Calculated properties

gas-phase dissociation Zr(OMe)3⁻ → Zr(OMe)2 + OCH3⁻; ωB97M-V//ωB97X-D3(BJ) (remark: not checked against measurements; a ground state's spin is unsure; spin-contaminated); D(0 K): 3.88 eV
amorphous Al$_2$O$_3$ with 7.2×10¹⁴ OH/cm², reaction MoCl5 → MoCl4* + Cl* at a full inhibitor layer of ethanethiol (bound by EtSH + OH* → C2H5S* + H2O; 4.5 per nm²), cell footprint 1.11 nm², gas pressure set to 10 Pa; transition-state theory on HSE06-D3(BJ)//r2SCAN+rVV10 (remark: not checked against measurements; from a constrained structure, not a true saddle; one patch of a glass that a learned potential made; the slab has a lower form; with estimated vibrations); lg(k/s⁻¹) for the reaction starting from the adsorbed state, 400 °C: -3.1
amorphous MoO$_3$ surface bearing 4.1 OH groups per square nanometer, a model of the native oxide on Mo metal, reaction Ru(tmm)(CO)3 → Ru(tmm)(CO)2* + CO (Ru(tmm)(CO)3 = tricarbonyl(trimethylenemethane)ruthenium) at a full inhibitor layer of acetic acid (bound by AcOH + OH* → C2H3O2* + H2O; 4.1 per nm²), less one molecule per cell,, cell footprint 1.46 nm², gas pressure set to 10 Pa; transition-state theory on rev-vdW-DF2//r2SCAN+rVV10 (remark: not checked against measurements; a structure isn't fully relaxed; from a constrained structure, not a true saddle; one patch of a glass that a learned potential made; the reference layer relaxed to a lower form; with estimated vibrations); lg(k/s⁻¹) for the reaction starting from the adsorbed state, 250 °C: -2.9
amorphous Ga2O3, Ga atom (bonded to 4 O at 1.81 to 1.86 Å), defect-free, quenched sample 3; HSE06 on r2SCAN geometries (remark: such values missed their lab check; a learned potential made the glass; the sign means little, as η is near 1); NQCC C_Q for Ga-71: 17.9 MHz
gaseous [YPh3]2; PBE0-D3(BJ); electric dipole moment: 1.50 D; energy of the highest occupied molecular orbital: -6.31 eV; calculated E$_{LUMO}$ − E$_{HOMO}$: 4.32 eV; E$_{ZPVE}$: 1414.1 kJ/mol; S° at T = 298 K: 936 J/(mol K); harmonic wavenumber of the strongest infrared band: 717 cm⁻¹
Pt_Mo point defect in suspended monolayer 2H-MoS$_2$; rev-vdW-DF2; favoured charge state q for E$_F$ in the middle of the gap: 0.00 e
hydroxylated (-111) surface of monoclinic ZrO$_2$, with 4.5 bridging OH groups per nm², reaction O-H* + HfCl4 → O-HfCl3* + HCl at a full inhibitor layer of acetylacetone (enol) (bound by Hacac + OH* → C5H7O2* + H2O; 3.0 per nm²), cell footprint 1.33 nm²; HSE06-D3(BJ)//r2SCAN+rVV10 (remark: not checked against measurements); ΔE, separated reactants → separated products: -1.21 eV
an isolated pair of neutral Al and Ir atoms, lowest electronic state found, relative to the separate atoms; scalar-relativistic r2SCAN (remark: not checked against measurements; lacks spin-orbit coupling, which matters here); interatomic potential at 1.5 Å: 8.747 eV; interatomic potential at 1.6 Å: 3.984 eV; interatomic potential at 1.8 Å: -1.353 eV; interatomic potential at 2 Å: -3.316 eV
adsorbed Si(CH$_3$)(OC(CH$_3$)(CHC(CH$_3$)(O))) on copper (111); rev-vdW-DF2 (remark: this method missed its lab check); formation energy ΔE$_f$ with respect to gaseous CH$_4$, SiH$_4$, H$_2$O and H$_2$: 4.49 eV
α-AlF3(01-12) with one added AlF3 unit, reaction Al* + TMEDA(g) → Al(TMEDA)* (TMEDA = tetramethylethylenediamine) at the added Al atom (originally bonded to 5 F), 1.92 nm² cell; r2SCAN+rVV10 (remark: not checked against measurements); ligand uptake energy (negative = exothermic): -2.77 eV
gas-phase reaction between WCl$_6$ and SiH$_3$ yielding WCl$_5$ and SiH$_3$Cl by abstraction; collision theory for hard spheres 5 Å across (remark: not checked against measurements; no saddle was found, and the real rate may be far lower); log10 of an upper bound on the high-pressure-limit rate coefficient in cm³ molecule⁻¹ s⁻¹ at 100 °C: -9.4; log10 of an upper bound on the high-pressure-limit rate coefficient in cm³ molecule⁻¹ s⁻¹ at 200 °C: -9.3; log10 of an upper bound on the high-pressure-limit rate coefficient in cm³ molecule⁻¹ s⁻¹ at 300 °C: -9.3; log10 of an upper bound on the high-pressure-limit rate coefficient in cm³ molecule⁻¹ s⁻¹ at 400 °C: -9.3
HN(CH$_3$)$_2$(ads) → N(CH$_3$)$_2$(ads) + H(ads) on the Ir(111) surface; rev-vdW-DF2 (remark: not checked against measurements); ΔE of reaction with adsorbates at infinite separation: 0.33 eV